First-principles data

When TiO2 in the rutile structure with Hf occupying 4 of the Ti sites in 8 formula units (stress-free monoclinic Cm structure, one SQS configuration, indexed on the ideal rutile cell with a ≤ b) is calculated with DFT (PBEsol) (remark: the same calculation in r2SCAN+rVV10 missed its lab check; the cell is polar, so this may be a frozen ferroelectric's response; undoped rutile TiO2 comes out much too soft), the soft-mode frequency along a is 168 cm-1, the soft-mode frequency along b is 168 cm-1, the soft-mode frequency along c is 74 cm-1, the soft-mode share of the ionic permittivity along a is 0.47, the soft-mode share of the ionic permittivity along b is 0.47 and the soft-mode share of the ionic permittivity along c is 0.46.

When perovskite-structured BaTiO3 ((111) film at +2% biaxial strain, space group Cm, pseudocubic axes a ≤ b ≤ c) is calculated with r2SCAN+rVV10 (remark: this method missed its lab check; the cell is polar, so this may be a frozen ferroelectric's response; r2SCAN+rVV10 missed a lab check of how strain shifts anatase's soft mode), the soft-mode frequency along a is 160 cm-1, the soft-mode frequency along b is 156 cm-1, the soft-mode frequency along c is 156 cm-1, the soft-mode share of the ionic permittivity along a is 0.16, the soft-mode share of the ionic permittivity along b is 0.17 and the soft-mode share of the ionic permittivity along c is 0.18.

When TiO2 in the rutile structure ((111) film strained 25% of the way to the lattice of RhO2, space group Cmmm, the ideal rutile cell's axes a ≤ b) is calculated with DFT (LDA) (remark: the same calculation in r2SCAN+rVV10 missed its lab check; r2SCAN+rVV10 missed a lab check of how strain shifts anatase's soft mode; undoped rutile TiO2 comes out much too soft), the soft-mode frequency along a is 111 cm-1, the soft-mode frequency along b is 111 cm-1, the soft-mode frequency along c is 88 cm-1, the soft-mode share of the ionic permittivity along a is 0.65, the soft-mode share of the ionic permittivity along b is 0.65 and the soft-mode share of the ionic permittivity along c is 0.26.

When a rutile TiO2 supercell (8 formula units) containing 1 interstitial H plus 1 Al substituting for Ti (0% biaxially strained (110) film, most favorable arrangement found, P1 structure, a ≤ b in the ideal rutile setting) is calculated with DFT (LDA) (remark: the same calculation in r2SCAN+rVV10 missed its lab check; the cell is polar, so this may be a frozen ferroelectric's response; r2SCAN+rVV10 missed a lab check of how strain shifts anatase's soft mode; undoped rutile TiO2 comes out much too soft), the soft-mode frequency along a is 48 cm-1, the soft-mode frequency along b is 48 cm-1, the soft-mode frequency along c is 110 cm-1, the soft-mode share of the ionic permittivity along a is 0.32, the soft-mode share of the ionic permittivity along b is 0.35 and the soft-mode share of the ionic permittivity along c is 0.20.

When TiO2 in the rutile structure with Hf occupying 1 of the Ti sites in 8 formula units (coherent (001) film in the C2 phase at +2% biaxial strain, ideal rutile axes chosen so that a ≤ b) is calculated with r2SCAN+rVV10 (remark: this method missed its lab check; functionals disagree on how polar it is; the cell is polar, so this may be a frozen ferroelectric's response; r2SCAN+rVV10 missed a lab check of how strain shifts anatase's soft mode; undoped rutile TiO2 comes out much too soft), the soft-mode frequency along a is 32 cm-1, the soft-mode frequency along b is 32 cm-1, the soft-mode frequency along c is 89 cm-1, the soft-mode share of the ionic permittivity along a is 0.51, the soft-mode share of the ionic permittivity along b is 0.51 and the soft-mode share of the ionic permittivity along c is 0.41.

We ran DFT (LDA) on Ruddlesden-Popper Sr2TiO4 with 1 Ti replaced by Sn per 4 formula units (P4/m, fully optimized at zero pressure, axes referred to the Ruddlesden-Popper aristotype, a ≤ b) (remark: the same calculation in r2SCAN+rVV10 missed its lab check) and found that its soft-mode frequency along a is 67 cm-1, its soft-mode frequency along b is 67 cm-1, its soft-mode frequency along c is 218 cm-1, its soft-mode share of the ionic permittivity along a is 0.13, its soft-mode share of the ionic permittivity along b is 0.13 and its soft-mode share of the ionic permittivity along c is 0.24.

We ran DFT (PBEsol) on TiO2 in the rutile structure with Sn occupying 2 of the Ti sites in 8 formula units (one quasi-random supercell, fully relaxed lattice, P1 symmetry, parent rutile axes a ≤ b) (remark: the same calculation in r2SCAN+rVV10 missed its lab check; functionals disagree on how polar it is; the cell is polar, so this may be a frozen ferroelectric's response; undoped rutile TiO2 comes out much too soft) and found that its soft-mode frequency along a is 42 cm-1, its soft-mode frequency along b is 42 cm-1, its soft-mode frequency along c is 183 cm-1, its soft-mode share of the ionic permittivity along a is 0.42, its soft-mode share of the ionic permittivity along b is 0.43 and its soft-mode share of the ionic permittivity along c is 0.16.

When Ruddlesden-Popper Sr3Ti2O7 with 1 Sr replaced by Ba per 2 formula units (stress-free, space group Cmmm, the ideal Ruddlesden-Popper cell's axes a ≤ b) is calculated with DFT (LDA) (remark: the same calculation in r2SCAN+rVV10 missed its lab check), the soft-mode frequency along a is 97 cm-1, the soft-mode frequency along b is 97 cm-1, the soft-mode frequency along c is 206 cm-1, the soft-mode share of the ionic permittivity along a is 0.12, the soft-mode share of the ionic permittivity along b is 0.12 and the soft-mode share of the ionic permittivity along c is 0.29.

We ran DFT (LDA) on rutile TiO2 with 2 V for Ti and 2 N for O in 8 formula units (lowest arrangement found, stress-free, space group P1, the ideal rutile cell's axes a ≤ b) (remark: the same calculation in r2SCAN+rVV10 missed its lab check; the cell is polar, so this may be a frozen ferroelectric's response; undoped rutile TiO2 comes out much too soft) and found that its soft-mode frequency along a is 202 cm-1, its soft-mode frequency along b is 82 cm-1, its soft-mode frequency along c is 82 cm-1, its soft-mode share of the ionic permittivity along a is 0.43, its soft-mode share of the ionic permittivity along b is 0.11 and its soft-mode share of the ionic permittivity along c is 0.12.

When rock-salt MgO with 1 Be for Mg in 16 formula units ((111) film at +2% biaxial strain, space group Cm, pseudocubic axes a ≤ b ≤ c) is calculated with DFT (LDA) (remark: the same calculation in r2SCAN+rVV10 missed its lab check; r2SCAN+rVV10 missed a lab check of how strain shifts anatase's soft mode), the soft-mode frequency along a is 366 cm-1, the soft-mode frequency along b is 366 cm-1, the soft-mode frequency along c is 366 cm-1, the soft-mode share of the ionic permittivity along a is 0.12, the soft-mode share of the ionic permittivity along b is 0.10 and the soft-mode share of the ionic permittivity along c is 0.10.

When oxygen-deficient Al-doped rutile TiO2 (2 Ti-site Al and 1 O vacancy in 8 f.u.) (most stable configuration found, (110)-oriented film, -1% in-plane biaxial strain, Cm symmetry, axes of the ideal rutile cell, a ≤ b) is calculated with DFT (PBEsol) (remark: the same calculation in r2SCAN+rVV10 missed its lab check; the cell is polar, so this may be a frozen ferroelectric's response; r2SCAN+rVV10 missed a lab check of how strain shifts anatase's soft mode; undoped rutile TiO2 comes out much too soft), the soft-mode frequency along a is 265 cm-1, the soft-mode frequency along b is 265 cm-1, the soft-mode frequency along c is 135 cm-1, the soft-mode share of the ionic permittivity along a is 0.16, the soft-mode share of the ionic permittivity along b is 0.16 and the soft-mode share of the ionic permittivity along c is 0.11.

When a rutile (100) TiO2/SnO2 SL (1 and 1 cation planes in turn, stress-free, space group Cmm2, the ideal rutile cell's axes) is calculated with DFT (PBEsol) (remark: the same calculation in r2SCAN+rVV10 missed its lab check; undoped rutile TiO2 comes out much too soft), the soft-mode frequency along a is 231 cm-1, the soft-mode frequency along b is 231 cm-1, the soft-mode frequency along c is 140 cm-1, the soft-mode share of the ionic permittivity along a is 0.33, the soft-mode share of the ionic permittivity along b is 0.33 and the soft-mode share of the ionic permittivity along c is 0.43.

We ran DFT (LDA) on rutile TiO2 with 1 Al for Ti and 1 V for Ti in 8 formula units (lowest arrangement found, stress-free, space group P1, the ideal rutile cell's axes a ≤ b) (remark: the same calculation in r2SCAN+rVV10 missed its lab check; the cell is polar, so this may be a frozen ferroelectric's response; undoped rutile TiO2 comes out much too soft) and found that its soft-mode frequency along a is 84 cm-1, its soft-mode frequency along b is 84 cm-1, its soft-mode frequency along c is 151 cm-1, its soft-mode share of the ionic permittivity along a is 0.12, its soft-mode share of the ionic permittivity along b is 0.19 and its soft-mode share of the ionic permittivity along c is 0.10.

When anatase TiO2 with 1 Ta for Ti and 1 N for O in 16 formula units (lowest arrangement found, stress-free, space group Pm, the ideal anatase cell's axes a ≤ b) is calculated with r2SCAN+rVV10 (remark: this method missed its lab check), the soft-mode frequency along a is 244 cm-1, the soft-mode frequency along b is 226 cm-1, the soft-mode frequency along c is 335 cm-1, the soft-mode share of the ionic permittivity along a is 0.70, the soft-mode share of the ionic permittivity along b is 0.10 and the soft-mode share of the ionic permittivity along c is 0.66.

We ran DFT (PBEsol) on Be-alloyed rock-salt MgO containing 2 Be in place of Mg per 16 formula units (one quasi-random cell, (111) film clamped to the lattice of TiN, space group P1, pseudocubic axes a ≤ b ≤ c) (remark: the same calculation in r2SCAN+rVV10 missed its lab check; r2SCAN+rVV10 missed a lab check of how strain shifts anatase's soft mode) and found that its soft-mode frequency along a is 435 cm-1, its soft-mode frequency along b is 388 cm-1, its soft-mode frequency along c is 385 cm-1, its soft-mode share of the ionic permittivity along a is 0.11, its soft-mode share of the ionic permittivity along b is 0.11 and its soft-mode share of the ionic permittivity along c is 0.27.

When anatase-type TiO2 with Ti-site co-doping by 4 Sc and 4 Ta per 8 formula units (lowest-energy configuration found, relaxed to zero stress, space group P2/c, parent anatase axes with a ≤ b) is calculated with DFT (PBEsol) (remark: the same calculation in r2SCAN+rVV10 missed its lab check), the soft-mode frequency along a is 272 cm-1, the soft-mode frequency along b is 272 cm-1, the soft-mode frequency along c is 343 cm-1, the soft-mode share of the ionic permittivity along a is 0.20, the soft-mode share of the ionic permittivity along b is 0.20 and the soft-mode share of the ionic permittivity along c is 0.12.

We ran DFT (LDA) on perovskite-type SrTiO3 in which lanthanum replaces 1 of the strontium atoms and aluminum replaces 1 of the titanium atoms in 4 formula units (lowest-energy configuration found, (001) film under -3% biaxial strain, space group P2, pseudocubic axes with a ≤ b) (remark: the same calculation in r2SCAN+rVV10 missed its lab check; for one orientation of the dopants; r2SCAN+rVV10 missed a lab check of how strain shifts anatase's soft mode; omits the quantum motion that keeps real SrTiO3 non-polar) and found that its soft-mode frequency along a is 198 cm-1, its soft-mode frequency along b is 183 cm-1, its soft-mode frequency along c is 112 cm-1, its soft-mode share of the ionic permittivity along a is 0.29, its soft-mode share of the ionic permittivity along b is 0.52 and its soft-mode share of the ionic permittivity along c is 0.10.

When Ruddlesden-Popper Sr2TiO4 with 4 Sr replaced by Ca per 4 formula units (lowest arrangement found, stress-free, space group P-421m, the ideal Ruddlesden-Popper cell's axes a ≤ b) is calculated with r2SCAN+rVV10 (remark: this method missed its lab check), the soft-mode frequency along a is 161 cm-1, the soft-mode frequency along b is 161 cm-1, the soft-mode frequency along c is 263 cm-1, the soft-mode share of the ionic permittivity along a is 0.66, the soft-mode share of the ionic permittivity along b is 0.66 and the soft-mode share of the ionic permittivity along c is 0.14.

We ran DFT (LDA) on rutile TiO2 with 1 Sc for Ti and 1 interstitial Li in 8 formula units (lowest arrangement found, stress-free, space group P-1, the ideal rutile cell's axes a ≤ b) (remark: the same calculation in r2SCAN+rVV10 missed its lab check; functionals disagree on whether it's polar; undoped rutile TiO2 comes out much too soft) and found that its soft-mode frequency along a is 41 cm-1, its soft-mode frequency along b is 41 cm-1, its soft-mode frequency along c is 41 cm-1, its soft-mode share of the ionic permittivity along a is 0.16, its soft-mode share of the ionic permittivity along b is 0.70 and its soft-mode share of the ionic permittivity along c is 0.25.

We ran DFT (PBEsol) on a rutile (110) TiO2/GeO2 SL (1 and 1 cation planes in turn, stress-free, space group Pmm2, the ideal rutile cell's axes a ≤ b) (remark: the same calculation in r2SCAN+rVV10 missed its lab check; functionals disagree on whether it's polar; the cell is polar, so this may be a frozen ferroelectric's response; undoped rutile TiO2 comes out much too soft) and found that its soft-mode frequency along a is 98 cm-1, its soft-mode frequency along b is 98 cm-1, its soft-mode frequency along c is 87 cm-1, its soft-mode share of the ionic permittivity along a is 0.16, its soft-mode share of the ionic permittivity along b is 0.16 and its soft-mode share of the ionic permittivity along c is 0.53.

We ran r2SCAN+rVV10 on Sn-substituted anatase TiO2 (1 Sn on Ti sites per 8 formula units) ((001) film, -2% epitaxial strain, P-42m phase, ideal anatase axes, a ≤ b) (remark: this method missed its lab check; its symmetry isn't settled; r2SCAN+rVV10 missed a lab check of how strain shifts anatase's soft mode) and found that its soft-mode frequency along a is 267 cm-1, its soft-mode frequency along b is 267 cm-1, its soft-mode frequency along c is 306 cm-1, its soft-mode share of the ionic permittivity along a is 0.53, its soft-mode share of the ionic permittivity along b is 0.53 and its soft-mode share of the ionic permittivity along c is 0.39.

When perovskite-type SrTiO3 in which lanthanum replaces 1 of the strontium atoms and gallium replaces 1 of the titanium atoms in 8 formula units (single SQS, zero stress, space group P1, pseudocubic axes with a ≤ b ≤ c) is calculated with DFT (LDA) (remark: the same calculation in r2SCAN+rVV10 missed its lab check; functionals disagree on how polar it is; the cell is polar, so this may be a frozen ferroelectric's response; omits the quantum motion that keeps real SrTiO3 non-polar), the soft-mode frequency along a is 89 cm-1, the soft-mode frequency along b is 78 cm-1, the soft-mode frequency along c is 78 cm-1, the soft-mode share of the ionic permittivity along a is 0.12, the soft-mode share of the ionic permittivity along b is 0.73 and the soft-mode share of the ionic permittivity along c is 0.20.

We ran r2SCAN+rVV10 on defective SrTiO3 in the perovskite structure with 1 O vacancy and 2 Ti-site In per 4 f.u. (most stable configuration found, fully relaxed, monoclinic Cm, pseudocubic a ≤ b ≤ c) (remark: this method missed its lab check; omits the quantum motion that keeps real SrTiO3 non-polar) and found that its soft-mode frequency along a is 59 cm-1, its soft-mode frequency along b is 74 cm-1, its soft-mode frequency along c is 182 cm-1, its soft-mode share of the ionic permittivity along a is 0.26, its soft-mode share of the ionic permittivity along b is 0.17 and its soft-mode share of the ionic permittivity along c is 0.16.

We ran r2SCAN+rVV10 on perovskite AgNbO3 (stress-free, space group P21/c, pseudocubic axes a ≤ b ≤ c) (remark: this method missed its lab check) and found that its soft-mode frequency along a is 156 cm-1, its soft-mode frequency along b is 156 cm-1, its soft-mode frequency along c is 200 cm-1, its soft-mode share of the ionic permittivity along a is 0.47, its soft-mode share of the ionic permittivity along b is 0.47 and its soft-mode share of the ionic permittivity along c is 0.20.